Simulation summary

GaAlBi [P21/m] by r2SCAN => Ga-4s N(EF) per eV per Ga atom 0.085, Ga-4p N(EF) per eV per Ga atom 0.18, Al-3p N(EF) per eV per Al atom 0.20, Bi-6s N(EF) per eV per Bi atom 0.034, Bi-6p N(EF) per eV per Bi atom 0.41
MgSnSb [#11] by r2SCAN+rVV10 => Sn-5s N(EF) per eV per Sn atom 0.051, Sn-5p N(EF) per eV per Sn atom 0.24, Sb-5s N(EF) per eV per Sb atom 0.007, Sb-5p N(EF) per eV per Sb atom 0.35
Ba2GaAsN [P21/m] by r2SCAN+rVV10 => Ba-5d N(EF) per eV per Ba atom 0.48, Ga-4s N(EF) per eV per Ga atom 0.071, Ga-4p N(EF) per eV per Ga atom 0.32, As-4s N(EF) per eV per As atom 0.044, As-4p N(EF) per eV per As atom 0.22, N-2p N(EF) per eV per N atom 0.13
Rh4Ir5 [Immm] by r2SCAN => Rh-4d N(EF) per eV per Rh atom 0.96, Ir-5d N(EF) per eV per Ir atom 0.86
Ba3In2Ge3 [#63] by r2SCAN => Ba-5d N(EF) per eV per Ba atom 0.21, In-5s N(EF) per eV per In atom 0.016, In-5p N(EF) per eV per In atom 0.072, Ge-4s N(EF) per eV per Ge atom 0.011, Ge-4p N(EF) per eV per Ge atom 0.15
BaPd4In2 [#140] by r2SCAN => Ba-5d N(EF) per eV per Ba atom 0.47, Pd-4d N(EF) per eV per Pd atom 0.27, In-5s N(EF) per eV per In atom 0.13, In-5p N(EF) per eV per In atom 0.61
Mg4Zn3In [P4/mmm] by r2SCAN => Zn-3d N(EF) per eV per Zn atom 0.006, In-5s N(EF) per eV per In atom 0.076, In-5p N(EF) per eV per In atom 0.56
SrInGa [#44] by r2SCAN => Sr-4d N(EF) per eV per Sr atom 0.17, In-5s N(EF) per eV per In atom 0.028, In-5p N(EF) per eV per In atom 0.18, Ga-4s N(EF) per eV per Ga atom 0.051, Ga-4p N(EF) per eV per Ga atom 0.16
Hf3NbSe8 [#166] by r2SCAN+rVV10 => Hf-5d N(EF) per eV per Hf atom 0.14, Nb-4d N(EF) per eV per Nb atom 1.13, Se-4p N(EF) per eV per Se atom 0.080
Sr2Au3Ge [Pmm2] by r2SCAN => Sr-4d N(EF) per eV per Sr atom 0.30, Au-5d N(EF) per eV per Au atom 0.057, Ge-4s N(EF) per eV per Ge atom 0.039, Ge-4p N(EF) per eV per Ge atom 0.60
WFe2Ir [#123] by r2SCAN => W-5d N(EF) per eV per W atom 0.45, Fe-3d N(EF) per eV per Fe atom 0.66, Ir-5d N(EF) per eV per Ir atom 0.29
Pd4Zn3Al2 [#12] by r2SCAN => Pd-4d N(EF) per eV per Pd atom 0.17, Zn-3d N(EF) per eV per Zn atom 0.008, Al-3p N(EF) per eV per Al atom 0.42
Cu6AuZn12 [#148] by r2SCAN => Cu-3d N(EF) per eV per Cu atom 0.059, Au-5d N(EF) per eV per Au atom 0.050, Zn-3d N(EF) per eV per Zn atom 0.005
Mg5Rh6Zn [Immm] by r2SCAN => Rh-4d N(EF) per eV per Rh atom 0.65, Zn-3d N(EF) per eV per Zn atom 0.026
Au3InSn3 [#148] by r2SCAN => Au-5d N(EF) per eV per Au atom 0.089, In-5s N(EF) per eV per In atom 0.18, In-5p N(EF) per eV per In atom 0.29, Sn-5s N(EF) per eV per Sn atom 0.077, Sn-5p N(EF) per eV per Sn atom 0.44
Sr2Rh4GaGe3 [#115] by r2SCAN => Sr-4d N(EF) per eV per Sr atom 0.33, Rh-4d N(EF) per eV per Rh atom 0.44, Ga-4s N(EF) per eV per Ga atom 0.073, Ga-4p N(EF) per eV per Ga atom 0.42, Ge-4s N(EF) per eV per Ge atom 0.051, Ge-4p N(EF) per eV per Ge atom 0.36
Ir2MnAl [P4/mmm] by r2SCAN => Ir-5d N(EF) per eV per Ir atom 0.53, Mn-3d N(EF) per eV per Mn atom 0.34, Al-3p N(EF) per eV per Al atom 0.10
Cs3AgF7 [P4/mbm] by r2SCAN => Ag-4d N(EF) per eV per Ag atom 1.07, F-2p N(EF) per eV per F atom 0.59
MnRh4Sn2 [#166] by r2SCAN => Mn-3d N(EF) per eV per Mn atom 0.24, Rh-4d N(EF) per eV per Rh atom 0.41, Sn-5s N(EF) per eV per Sn atom 0.038, Sn-5p N(EF) per eV per Sn atom 0.17
Ni [R-3m] by r2SCAN => Ni-3d N(EF) per eV per Ni atom 0.80
RbNa2Te2 [#11] by r2SCAN+rVV10 => Te-5s N(EF) per eV per Te atom 0.011, Te-5p N(EF) per eV per Te atom 0.11
ordered Sc3CSe1.5S0.5 [#12] by r2SCAN => Sc-3d N(EF) per eV per Sc atom 0.60, C-2p N(EF) per eV per C atom 0.056, Se-4p N(EF) per eV per Se atom 0.059, S-3p N(EF) per eV per S atom 0.033
Fe4Co [R-3m] by r2SCAN => Fe-3d N(EF) per eV per Fe atom 0.33, Co-3d N(EF) per eV per Co atom 0.13
Mg3In3Sn2 [#47] by r2SCAN => In-5s N(EF) per eV per In atom 0.16, In-5p N(EF) per eV per In atom 0.30, Sn-5s N(EF) per eV per Sn atom 0.077, Sn-5p N(EF) per eV per Sn atom 0.47